An N atom (in C10H26HfN3; bonded to H, C and Hf; accepting an H bond from O) of the adsorbed product of the step O-Hf(NEt2)3* → O-Hf(NHEt)(NEt2)2* + CH2=CH2 (earlier: Hf(NEt2)4 binds at O-H and loses NEt2 as HNEt2) on OH-terminated α-cristobalite SiO₂(101) bearing 4.9 single Si–OH groups per square nanometer (0.61 nm⁻² coverage) was studied in r2SCAN ΔSCF on r2SCAN+rVV10 geometries (remark: its lab check passed, but had no case like this; the product may have lower forms), where its core-level N 1s binding energy (from the vacuum level of the adsorbate-free surface, calibrated to one measured line) equals 403.08 eV.
Within PBEsol ΔSCF on r2SCAN+rVV10 geometries, a surface N atom (bonded to 2 Si, and to Zr of the adsorbate; 0.3 Å below the adsorbate-free surface's top heavy atom; one of 3 alike) beside intact adsorbed ZrCl4 on adsorbate-free β-Si₃N₄(0001) (0.67 nm⁻² coverage) (remark: its lab check passed, but had no case like this; the surface is metastable, as it has a lower form) is found to have a core-level N 1s binding energy (from the vacuum level of the adsorbate-free surface, calibrated to one measured line) of 402.47 eV and a core-level N 1s binding-energy shift (relative to the substrate's own line) of -0.35 eV.
Within HSE06 ΔSCF on r2SCAN+rVV10 geometries, an N atom (bonded to 2 C and Si, and to In of the surface) of intact adsorbed SiH3(NiPr2) on InGaZnO₄ (amorphous, bare surface) (0.86 nm⁻² coverage) (remark: its lab check passed, but had no case like this; one small patch, and a learned potential made the glass; partly dissociated, with a bond stretched by over 18%; at best metastable, as a reacted form is lower; a bond of the surface opens) is found to have a core-level N 1s binding energy (from the vacuum level of the adsorbate-free surface, calibrated to one measured line) of 404.76 eV.
An N atom (bonded to 2 C and Si; accepting an H bond from O) of intact adsorbed SiH3(NiPr2) on surface-hydroxylated m-HfO₂(-111) (2.3 OH_t and 2.3 OH_br per nm²) (0.76 nm⁻² coverage) was studied in r2SCAN ΔSCF on r2SCAN+rVV10 geometries (remark: its lab check passed, but had no case like this), where its core-level N 1s binding energy (from the vacuum level of the adsorbate-free surface, calibrated to one measured line) equals 402.96 eV.
Within PBEsol ΔSCF on r2SCAN+rVV10 geometries, an N atom (in C11H24HfN3, which has no bond to the surface; bonded to H, 2 C and Hf) of reacted HfCp(NMe2)3 (turned into C11H24HfN3 (with H from the slab, with no bond to the surface)) on Ru(0001) with one fcc-bound H atom per top-layer Ru atom (0.99 nm⁻² coverage) (remark: its lab check passed, but had no case like this; other products may be lower; the hole is probably overscreened in this small cell; a charge-transfer final state, so the main line may lie higher) is found to have a core-level N 1s binding energy (from the Fermi level, calibrated to one measured line) of 400.84 eV.
An N atom (in C6H18N3Si; bonded to 2 C and Si) of reacted SiH(NMe2)3 (split into C6H18N3Si (on Co and Si) and H (on Co)) on bare CoSi₂(111) slab whose topmost trilayer is Si–Co–Si (0.91 nm⁻² coverage) was studied in PBEsol ΔSCF on r2SCAN+rVV10 geometries (remark: its lab check passed, but had no case like this; other products may be lower; the hole is probably overscreened in this small cell), where its core-level N 1s binding energy (from the Fermi level, calibrated to one measured line) equals 399.11 eV.
The mean line of the regular N atoms inside the electrode in a stack of amorphous HfO2 and amorphous SiO2 between TiN(001) electrodes with 1.7 more O per nm² was studied in PBEsol ΔSCF on r2SCAN geometries (remark: one small model of the interface), where its core-level N 1s binding energy (from the Fermi level, calibrated to one measured line) equals 397.40 eV.
A surface N atom (bonded to 3 Ti, and to Hf of the adsorbate; level with the adsorbate-free surface's top heavy atom) beside the adsorbed product of the step N-H* + HfCl4 → N-HfCl3* + HCl on (111)-oriented TiN with one NH on every N site of the next growth layer (1.08 nm⁻² coverage) was studied in r2SCAN ΔSCF on r2SCAN+rVV10 geometries (remark: its lab check passed, but had no case like this; an idealized termination; the product may have lower forms), where its core-level N 1s binding energy (from the Fermi level, calibrated to one measured line) equals 395.99 eV, its core-level N 1s binding-energy shift (relative to the substrate's own line) equals -1.23 eV, its initial-state part of the N 1s shift (relative to the substrate's own line) equals -1.26 eV and its final-state (screening) part of the N 1s shift (relative to the substrate's own line) equals 0.03 eV.
An N atom (bonded to 2 C and Hf; one of 2 alike) of intact adsorbed Hf(NMe2)4 on (2×2)-O_fcc/Ir(111) at θ_O = 0.25 (0.98 nm⁻² coverage) was studied in RPBE ΔSCF on r2SCAN+rVV10 geometries (remark: its lab check passed, but had no case like this), where its core-level N 1s binding energy (from the Fermi level, calibrated to one measured line) equals 397.48 eV.
An N atom (in C2H6N; bonded to 2 C, and to 2 Mo of the surface) of reacted HfCp(NMe2)3 (split into C9H17HfN2 (on Mo and O) and C2H6N (on Mo)) on (110) surface of molybdenum with a 2×1 superstructure of oxygen in threefold hollows at half-monolayer coverage (0.89 nm⁻² coverage) was studied in PBEsol ΔSCF on r2SCAN+rVV10 geometries (remark: its lab check passed, but had no case like this; other products may be lower), where its core-level N 1s binding energy (from the Fermi level, calibrated to one measured line) equals 398.57 eV.